Simulation summary

| crystal | symmetry | case | functional | remark | result |
|---|---|---|---|---|---|
| Au$_5$Cu$_4$ | I4/mmm | (001) surface, 7.3 Å film | SG4 | - | workfunction 4.62 eV |
| Fe$_8$Ni | I4/mmm | - | DFT-PBEsol | - | transverse elastic wave velocity in the polycrystal 3.142 km s⁻¹; elastic Debye temperature θ$_D$ 469.9 K |
| Mg$_3$Zn$_2$In | P4/mmm | (110) surface, 6.9 Å film | DFT-HSE06 | doubtful: the cells may differ in a second way, such as a distortion that only some of them made, so their differences needn't come from the stated change | workfunction 3.97 eV |
| SnPtS$_2$Te$_2$ | Pm | neutral tellurium self-interstitial, 24-atom cell, from the pure elements | r2SCAN+D3(BJ) | - | E$_{form}$ 2.23 eV |